- free-standing (101) slab of polar orthorhombic (Pca21) Hf₀.₅Zr₀.₅O₂ with 8 cation layers, polar axis c, Hf and Zr in alternating planes, +1.5% biaxial strain, 1 × (OH⁻ on the positive face and H⁺ on the negative face) per 38 Å² cell: LDA on r2SCAN+rVV10 geometries (remark: not checked against measurements) surface energy (mean of both faces, relative to the equally strained crystal and free H2O at 0 K) 1.3 J m⁻², energy referenced to zero-strain bulk m-phase (P21/c) and free H₂O at 0 K 471.8 meV per cation, energy of the corresponding bulk at the same strain with respect to unstrained monoclinic (P21/c) bulk 79.1 meV per cation
- a free-standing (010) film of 6 cation layers cut from polar orthorhombic (Pca21) HfO2, polar axis c, with 2 × (O replaced by 2 F) on each face per 26 Å² cell: LDA on r2SCAN+rVV10 geometries (remark: not checked against measurements; it may have no barrier to the lower form; only metastable) surface energy (mean of both faces, relative to the crystal and free HF and H2O at 0 K) -1.1 J m⁻², energy with respect to the bulk monoclinic (P21/c) phase and isolated HF and H₂O molecules at 0 K -252.8 meV per cation, absolute value of the vacuum-level discontinuity across the film 0.00 eV